Simulation summary

With HSE06 hybrid DFT, we obtain for Ga7P2As3Sb2 in R3m (on the lattice of In7P2As3Sb2) a calculated band gap of 0.00 eV.